Simulation summary

Compound  Symmetry  Method  Result
RbGeH₃  P2₁/m  r²SCAN  effective mass of holes in the [10−1] direction 0.66 m0; effective hole mass 22° away from the [101] direction 2.1 m0; b-axis hole mass mh,b 2.2 m0
CaMnO₂  Pmmn  r2SCAN+U  electron DOS mass mde 0.38 m0; effective density of states for electrons at room temperature 5.9e+18 cm^-3; energy distance to the next-lowest conduction band with the same spin orientation 0.43 eV; hole effective mass mp* 4.6 m0; hole DOS effective mass 9.3 m0; effective DOS Nv (T = 300 K) 7.1e+20 cm^-3
Ca₃Mg₂Ga  Cmmm  r²SCAN  absorption cross section per unit volume of a small sphere in water from 400 to 700 nm 30 μm²/μm³; absorption cross section per unit volume of a small sphere in water from 700 to 1350 nm 7.0 μm²/μm³
CdReO4Br  C2/m  r²SCAN  main component Vzz of the EFG tensor at Br -23.5 ×10²¹ V/m²; Br-site field-gradient asymmetry parameter 0.23; absolute value of the nuclear quadrupole coupling constant of bromine 176 MHz; highest Br NQR frequency 88.6 MHz